Al2 C1 Te1 (R3m, no. 160) was studied in GGA-PBE, where its modulus of rigidity (Hill average) equals 38.70 GPa, its E$_{VRH}$ equals 95.69 GPa, its elastic stiffness coefficient c$_{11}$ equals 153.5 GPa, its elastic stiffness coefficient c$_{12}$ equals 31.16 GPa, its elastic stiffness coefficient c$_{13}$ equals 22.27 GPa and its elastic stiffness coefficient c$_{33}$ equals 99.48 GPa.

Within GGA-PBE, N2 Nb1 Ta1 (Imm2, no. 44) is found to have a near-Fermi-level density of states (DOS, window half-width ≈ 0.2 eV) of 0.075 states/eV per atom.

In$_{Sn}$ (site 1 of 2) in C2 Ge3 Si3 Sn2 (P1, no. 1) (1 of 6 replaced) was studied in r²SCAN, where its lattice parameter a equals 3.666 Å, its b lattice parameter equals 5.416 Å, its unit-cell parameter c equals 9.936 Å, its mean dopant-site bond length (CN = 2) equals 2.268 Å and its change in cell volume per atom equals -0.331 %.

Neutral v$_{B}$ (site 1 of 2) in boron nitride (P-6m2, no. 187) (48-atom cell, B-rich growth conditions) was studied in rev-vdW-DF2, where its E$_{form}$ equals 10.03 eV.

Within PBE0, neutral v$_{Hf}$ (site 2 of 2) in Hf3 O8 Zr1 (I-42m, no. 121) (48-atom supercell) is found to have a calculated maximum gap around the Fermi energy of 3.203 eV, a calculated energy gap between occupied and unoccupied states of 2.948 eV, a total magnetic moment per cell of 4 μB and a highest spin moment of any atom of 0.790 μB.

Within r²SCAN, In2AlAs3 (I-4m2) (remark: doubtful: it includes the strain energy of another functional's geometry) is found to have an E$_{form}$ of -0.45 eV/atom.

The (010) surface of PtPdGeSi (P21/m) (3.6 Å film) was studied in LDA, where its near-Fermi-level density of states (DOS, window half-width ≈ 0.2 eV) equals 0.659 states/eV per atom.

In experiments on ZrO2 (P21/c), the formation enthalpy is -261.5 kcal/mol (monoclinic, 298 K). Within GGA-PBE, monoclinic zirconia (P2$_{1}$/c, no. 14) (remark: doubtful: it includes the strain energy of another functional's geometry) is found to have an E$_{form}$ of -3.45 eV/atom.

Si$_{N}$ (next to 2 Ge and 1 Sn) in Ge3 N8 Sn3 (P-6, no. 174) (6.25% Si-doped) was studied in LDA, where its total magnetic moment per cell equals 0.926 μB and its highest spin moment of any atom equals 0.591 μB.

Within LDA, a nanosheet of Ge1 S1 Se1 Sn1 (Pm, no. 6) (2 layers thick) (remark: doubtful) is found to have an electron affinity (EA) of 3.65 eV.

O$_{N}$ (site 2 of 2) in N1 Nb1 Ta1 (P31m, no. 157) (1 of 9 replaced) was studied in LAK, where its near-Fermi-level density of states (DOS, window half-width ≈ 0.4 eV) equals 0.399 states/eV per atom.

Within GGA-PBEsol, the (10-10) surface of ZrTi2N3 (P-3m1) (5.3 Å film) is found to have a γ$_{surf}$ of 2.98 J m⁻².

Within LDA+SOC, a sheet of 1T-PtSe2 (P-3m1) (3 layers) is found to have a vacuum work function of 4.97 eV.

Neutral v$_{S}$ in S1 Se3 W2 (P3m1, no. 156) (24-atom supercell) was studied in PBE+D3(BJ), where its mean outward displacement of first-shell atoms from the defect site equals -0.046 Å and its maximum host-atom displacement Δr$_{max}$ equals 0.053 Å.

Within GGA-PBE, L12 TiZn$_{3}$ is found to have a near-Fermi-level density of states (DOS, window half-width ≈ 0.2 eV) of 0.767 states/eV per atom and an average electron speed at the Fermi level of 3.654 10⁵ m/s.

Within GGA-PBEsol, a (001)-oriented surface of rutile vanadium dioxide (P4$_{2}$/mnm, no. 136) (t$_{film}$ = 5.6 Å) is found to have a mean nearest-neighbour (NN) spacing of 1.775 Å, a vertical distance between the film's topmost and bottommost nuclei of 4.412 Å and a shortest nearest-neighbor distance of 1.741 Å.